First-principles data

Compound & Space group & System & Method & Calculated band gap [eV] & measured \\
\hline
ordered Ga0.5Al0.5Sb & P3m1 & - & DFT (PBEsol) & 0.4 & - \\
wurtzite AlAs & P63mc & - & revPBE & 1.8 & AlAs (phase not stated): band gap 2.23 eV (indirect, Gamma-X) \\
RuCu3Al8 & C222 & +2% biaxial strain in the (010) plane & DFT (PBE) & 0.0 & - \\
NaCrO2 & C2/m & on the lattice of NaVO2 & DFT (PBEsol) & 1.3 & - \\
ordered AlP0.5As0.5 & P-4m2 & on the lattice of Ga2PAs & GW (G0W0 from PBE) & 1.9 & - \\
CaCdF4 & P4/mmm & - & HSE06 hybrid DFT & 6.2 & - \\
wurtzite AlSb & P6_3mc & - & GW (G0W0 from PBE) & 1.6 & AlSb (phase not stated): band gap 1.6 eV (indirect, conduction minimum near X) \\
HfSiO4 & Cmmm & -1.2% biaxial strain in the (100) plane & HSE06@PBE & 3.7 & unstrained HfSiO4 (amorphous): band gap 6.0 eV \\